Calculated properties

Q: What does r²SCAN give for Mo4GaGeC2 (P-6m2)?
A: The width of the photon-energy range with hyperbolic dispersion is 0.00 eV and the mean imaginary part of the interband dielectric function from 800 to 2500 nm is 36.

Q: What does r²SCAN give for VMo5Al2 (P-4m2)?
A: The CIELAB lightness is 81, the a* value is 1, the yellowness (b*) is 1 and the chroma C* is 1.

Q: What does r²SCAN give for Y2Pt2Cu (Immm)?
A: The average volume per atom is 20.1 Å³/atom.

Task: estimate the r2SCAN+U result for the indium chromium tungsten oxide InCrWO6 (P-31c).
Answer: W–O nearest-neighbor distance 1.92 Å, Cr–O nearest-neighbor distance 1.98 Å and In–O nearest-neighbor distance 2.18 Å

Task: estimate the r2SCAN+rVV10 result for C30H18N4 (P-1).
Answer: avg. Bader charge (C) 0.13 e, avg. Bader charge (H) 0.06 e and avg. Bader charge (N) -1.23 e

Task: estimate the HSE result for K2PrIO6 (Fm-3m) (remark: 4f levels left out).
Answer: calculated band-gap energy 4.23 eV

Task: estimate the r²SCAN result for Fe2Pd4Pt (Immm).
Answer: EFG V_zz (Fe) 3.02 ×10²¹ V/m² and quadrupole asymmetry parameter for iron 0.51

Q: What does r²SCAN give for the lanthanum iridium tin germanide La2Ir4Sn3Ge (P-4m2)?
A: The 4p orbital population per Ge atom (occupied states) is 2.7 and the barycentre of the filled part of the Ge 4p band referenced to the Fermi energy is -3.43 eV.

Task: estimate the r²SCAN result for the calcium aluminum germanide Ca2AlGe (Amm2).
Answer: EFG V_zz (Al) -1.12 ×10²¹ V/m², quadrupole asymmetry parameter for aluminum 0.33, absolute value of eQV_zz/h at the aluminum nucleus 3.96 MHz, highest zero-field quadrupole resonance frequency of the Al nuclei 1.16 MHz, EFG V_zz (Ge) -1.32 ×10²¹ V/m² and quadrupole asymmetry parameter for germanium 0.83

Task: estimate the r²SCAN result for the Zr-Pd-Pt compound ZrPd6Pt2 (C2/m).
Answer: Fermi-level DOS including spin-orbit effects 0.88 per eV per atom

Q: What does r²SCAN give for the aluminum chromium vanadium oxide AlCrV2O6 (R3)?
A: The mean Cr spin moment together with the spin it induces in its surroundings is 2.81 μ_B.

Task: estimate the r²SCAN result for the Sc-Pd-Ag compound Sc3PdAg2 (P4/mmm).
Answer: CIELAB lightness 67, a* value 12, yellowness (b*) 8 and chroma C* 14